Computed values

With DFT-HSE06, we obtain for Na₂WO₂F₄ [No. 12] a calculated band gap of 4.34 eV.